Computed values

With r²SCAN, we obtain for the (001) La2NiAgZn surface in #11 (6.9 Å thick) a mean nearest-neighbor separation of 2.631 Å, a vertical distance between the film's topmost and bottommost nuclei of 4.752 Å and a min. internuclear distance of 2.436 Å.